Calculated properties

Q: What does RPBE on r2SCAN geometries give for Mn substituting for Ru at the (111) coherent twin boundary in cubic Ru (space group Fm-3m, no. 225) (remark: not checked against measurements)?
A: The segregation energy (on the site nearest the fault plane, negative if bound) is 0.030 eV and the segregation energy (on the lowest site near the fault, negative if bound) is -0.048 eV.

Q: What does r²SCAN give for Rh substituting for Pt at the unstable stacking fault for 1/6[11-2] slip on (111) in cubic Pt (space group Fm-3m, no. 225) (remark: not checked against measurements; a lower, probably false magnetic state was set aside)?
A: The segregation energy (on the site nearest the fault plane, negative if bound) is 0.034 eV, the segregation energy (on the lowest site near the fault, negative if bound) is -0.018 eV and the change in the fault energy per 1% of sites (estimated for a dilute random solution) is -0.6 mJ/m².

Task: estimate the PBEsol on r2SCAN geometries result for nitrogen at a substitutional silicon site at the extrinsic stacking fault on the (111) plane in cubic SiC (space group F-43m, no. 216) (charge state +1) (remark: not checked against measurements).
Answer: segregation energy (on the site nearest the fault plane, negative if bound, from the side of the polar fault on which the guest's energy is lower) 0.141 eV and segregation energy (on the lowest site near the fault, negative if bound, from the side of the polar fault on which the guest's energy is lower) -0.003 eV

Q: What does RPBE on r2SCAN geometries give for titanium on the tungsten sublattice at the (110) stacking fault in tetragonal WSi2 (space group I4/mmm, no. 139) (displacement vector 1/4[1-11]) (remark: not checked against measurements)?
A: The segregation energy (on the site nearest the fault plane, negative if bound) is -0.293 eV.

Task: estimate the rev-vdW-DF2 result for Ni2Si(100) (δ phase, Ni termination) with Hf on one top-plane Ni site (lattice parameters b < a < c) (remark: this method missed its lab check on pure metals).
Answer: segregation energy (from the like site 4.4 Å deep, negative if this site is favored) -0.26 eV

Task: estimate the r2SCAN (VASP) result for Se on Sb's site at the intrinsic stacking fault on (111) in AlSb (space group F-43m) (charge +1) (remark: not checked against measurements; uncertain by about 0.005 eV from the potential step across the fault).
Answer: segregation energy (on the site nearest the fault plane, negative if bound, from the side of the polar fault on which the guest's energy is lower) 0.005 eV and segregation energy (on the lowest site near the fault, negative if bound, from the side of the polar fault on which the guest's energy is lower) 0.004 eV

Task: estimate the r2SCAN+rVV10 on rescaled rev-vdW-DF2 geometries result for the Hf_Ni defect 0.7 Å beneath the Si-terminated (111) surface of NiSi2 (remark: the same calculation in rev-vdW-DF2 missed its lab check on pure metals; reference state: a whole plane shifted sideways, so it may depend on the slab's size; reference state: metastable, as a structure with a displaced host atom lies lower).
Answer: segregation energy (from the like site 3.8 Å deep, negative if this site is favored) -1.78 eV

Q: What does PBEsol on rescaled r2SCAN geometries (VASP) give for Al on Si's site at the extrinsic stacking fault on (111) in Si (space group Fd-3m) (charge -1) (remark: not checked against measurements)?
A: The segregation energy (on the site nearest the fault plane, negative if bound) is -0.025 eV and the segregation energy (on the lowest site near the fault, negative if bound) is -0.027 eV.

Q: What does RPBE on rescaled rev-vdW-DF2 geometries give for the In_Ir defect 0.6 Å beneath the Si-terminated (011) surface of IrSi (axis convention b < a < c, In relaxes away from the substitutional site) (remark: the same calculation in rev-vdW-DF2 missed its lab check on pure metals; reference state: a whole plane shifted sideways, so it may depend on the slab's size)?
A: The segregation energy (from the like site 3.5 Å deep, negative if this site is favored) is -1.36 eV.

Q: What does BEEF-vdW on rescaled rev-vdW-DF2 geometries give for Sn in place of one Pt atom 1.0 Å below the Si-terminated PtSi(011) surface (axes b < a < c, Sn relaxes off the site) (remark: the same calculation in rev-vdW-DF2 missed its lab check on pure metals; reference state: metastable, as a structure with a displaced host atom lies lower)?
A: The segregation energy (from the like site 4.0 Å deep, negative if this site is favored) is -2.62 eV.

Q: What does rev-vdW-DF2 give for Mo_Si in RhSi(011) (MnP type, Si termination, depth 1.4 Å) (lattice parameters b < a < c) (remark: this method missed its lab check on pure metals; a whole plane shifted sideways, so it may depend on the slab's size; reference state: a whole plane shifted sideways, so it may depend on the slab's size)?
A: The segregation energy (from the like site 4.2 Å deep, negative if this site is favored) is -0.21 eV.

Task: estimate the RPBE on r2SCAN geometries result for Cu substituting for Rh at the unstable stacking fault for 1/6[11-2] slip on (111) in cubic Rh (space group Fm-3m, no. 225) (remark: not checked against measurements).
Answer: segregation energy (on the site nearest the fault plane, negative if bound) -0.113 eV